{"formula": "In4Se3S", "sg": "P3m1", "xc": "PBE+D3(BJ)", "average nearest-neighbor distance ⟨dNN⟩ [Å]": 2.623, "a-axis lattice constant [Å]": 3.983, "average In-site bond length (4 nearest neighbors) [Å]": 2.663}
{"formula": "SnGeSi4O12", "sg": "#5", "case": "ε_biax = -2.4% in the (001) plane, all other strains zero", "xc": "GGA-PBEsol", "average nearest-neighbor distance ⟨dNN⟩ [Å]": 1.650, "shortest Ge–X distance (X in the first shell) [Å]": 1.739, "maximum first-shell bond length around germanium [Å]": 1.741}